Calculations on Zr$_7$Hf$_2$ (P$\bar{6}$2m) with HSE12s yield an electronic DOS in a window of about ±0.2 eV centered on the Fermi energy of 0.868 states/eV per atom. With MGGAC, we obtain for Bi$_6$AgPt (R$\bar{3}$) an electronic DOS in a window of about ±0.2 eV centered on the Fermi energy of 0.436 states/eV per atom. With mBEEF, we obtain for a slab model of the (11$\bar{2}$0) surface of Ag$_2$LaCa$_2$Ge$_2$ (~11 Å thick, indexed on the ordered crystal's axes) an electronic DOS in a window of about ±0.2 eV centered on the Fermi energy of 0.444 states/eV per atom. With GGA-PBEsol, we obtain for Pd$_4$Sr$_2$As$_3$ (I$\bar{4}$m2) (remark: doubtful) an electronic DOS in a window of about ±0.2 eV centered on the Fermi energy of 0.511 states/eV per atom. Calculations on the (11-20) surface of Ti4SnBiN2 (P-6m2) (4.8 Å film) with HSE06 (remark: doubtful: the k-mesh, or the interpolation on it, may be too coarse) yield an electronic DOS in a window of about ±0.2 eV centered on the Fermi energy of 0.379 states/eV per atom. Calculations on a Ni$_2$Fe(110) slab (I4/mmm) (film 8.7 angstroms in thickness) with GGA-PBEsol yield an electronic DOS in a window of about ±0.2 eV centered on the Fermi energy of 0.967 states/eV per atom, a spin polarization ratio near the Fermi energy of -58.06 % and a largest single-site spin moment (m$_{max}$) of 2.963 μB. With WC, we obtain for a TiScSi(001) slab (P4/nmm) (film 14.3 angstroms in thickness) an electronic DOS in a window of about ±0.2 eV centered on the Fermi energy of 0.850 states/eV per atom. Calculations on a Pd$_2$ZrBaSb$_2$(10$\bar{1}$0) slab (P$\bar{3}$m1) (film 11.8 angstroms in thickness) with r2SCAN+SOC yield an electronic DOS in a window of about ±0.2 eV centered on the Fermi energy of 0.345 states/eV per atom.